Simulation summary

Sb1 Te5 (space group P2/m, #10)
functional: the Boltzmann equation for a metal (r²SCAN, scaled by Ziman's formula, with PBEsol's spin-orbit correction)
ρ_ph(77 K) from Ziman's formula (r2SCAN, with any SOC correction): 18.15 μΩ-cm

Co1 Nb1 O4 (space group C2/m, #12)
functional: Boltzmann equation in r²SCAN
off-diagonal share of the lattice thermal conductivity at 300 K from r2SCAN Boltzmann transport: 1.02 %
κ_L anisotropy (max/min) at 300 K from the r²SCAN phonon BTE: 1.33
lattice thermal conductivity along the least conductive direction at 300 K (r2SCAN): 23.5 W m⁻¹ K⁻¹
r2SCAN Boltzmann-equation mean phonon linewidth relative to frequency at 300 K: 0.76 %
lattice thermal conductivity (κ_xx + κ_yy + κ_zz)/3 at 300 K (r2SCAN, BTE): 26.24 W m⁻¹ K⁻¹